Calculated properties

formula & system & method & remark & energy referenced to the polar Pca21 film [meV per formula unit] \\
\hline
polar orthorhombic Hf$_{0.5}$Zr$_{0.5}$O$_2$ with Si substituting for 6.25% of the cations & clamped to the polar phase's (001) plane at -2% biaxial strain, in its own lowest orientation, one quasi-random Hf15Zr15Si2O64 cell & r2SCAN meta-GGA & not checked against measurements & -5.2 \\
vacancy-compensated Al-doped HfO$_2$ in the antipolar Pbca structure, 6.25% Al on cation sites, 1.56% V_O on O sites & clamped to the polar phase's (001) plane at -2% biaxial strain, in its own lowest orientation, one quasi-random Hf30Al2O63 cell & DFT (PBEsol) & not checked against measurements & -22.2 \\
Hf$_{0.5}$Zr$_{0.5}$O$_2$ in the tetragonal P42/nmc phase with 6.25% germanium substitution on the cation sublattice & clamped to the polar phase's (001) plane at -3% biaxial strain, in its own lowest orientation, one quasi-random Hf15Zr15Ge2O64 cell & HSE06 on r²SCAN+rVV10 geometries & the same calculation in r2SCAN+rVV10 missed its lab check; the tetragonal cell is distorted, and is tetragonal only on average & -42.8 \\
tetragonal (P42/nmc) HfO2 with Ca on 3.12% of the cation sites and compensating vacancies on 1.56% of the O sites & clamped to the polar phase's (001) plane at 0% biaxial strain, in its own lowest orientation, one quasi-random Hf31CaO63 cell & HSE06 on r²SCAN+rVV10 geometries & the same calculation in r2SCAN+rVV10 missed its lab check & 60.6 \\
tetragonal (P42/nmc) ZrO2 with Ge on 6.25% of the cation sites & clamped to the polar phase's (111) plane at -1% biaxial strain, in its own lowest orientation, one quasi-random Zr30Ge2O64 cell & DFT-LDA & the same calculation in r2SCAN+rVV10 missed its lab check & -37.7 \\
polar orthorhombic (Pca21) ZrO2 with Ti on 6.25% of the cation sites & clamped to the polar phase's (111) plane at -2% biaxial strain, in its own lowest orientation, one quasi-random Zr30Ti2O64 cell & r²SCAN+rVV10 & not checked against measurements & -0.4 \\
monoclinic (P21/c) HfO2 & clamped to the polar phase's (001) plane at -2% biaxial strain, in its own lowest orientation & r²SCAN+rVV10 & not checked against measurements & -36.4 \\
monoclinic Hf$_{0.5}$Zr$_{0.5}$O$_2$ (P21/c) & clamped to the polar phase's (001) plane at +1% biaxial strain, in its own lowest orientation, one quasi-random Hf16Zr16O64 cell & DFT (PBEsol) & not checked against measurements & -54.8 \\
polar orthorhombic (Pca21) Hf0.5Zr0.5O2 with Mg on 3.12% of the cation sites and compensating vacancies on 1.56% of the O sites & clamped to the polar phase's (111) plane at -1% biaxial strain, in its own lowest orientation, one quasi-random Zr16Hf15MgO63 cell & HSE06 on r²SCAN+rVV10 geometries & not checked against measurements & 0.0 \\
yttrium-doped ZrO$_2$ in the polar Pca2_1 phase, Y on 6.25% of cation sites with compensating V_O on 1.56% of O sites & clamped to the polar phase's (111) plane at -1% biaxial strain, in its own lowest orientation, one quasi-random Zr30Y2O63 cell & DFT (PBEsol) & not checked against measurements & -0.2 \\
Sr-doped monoclinic HfO$_2$ (P21/c) with Sr on 3.12% of cation sites and charge-compensating vacancies on 1.56% of O sites & clamped to the polar phase's (111) plane at +3% biaxial strain, in its own lowest orientation, one quasi-random Hf31SrO63 cell & HSE06 on r²SCAN+rVV10 geometries & not checked against measurements & -35.6 \\
Mg-doped monoclinic HfO$_2$ (P21/c) with Mg on 3.12% of cation sites and charge-compensating vacancies on 1.56% of O sites & clamped to the polar phase's (001) plane at 0% biaxial strain, in its own lowest orientation, one quasi-random Hf31MgO63 cell & r²SCAN+rVV10 & not checked against measurements & -38.9 \\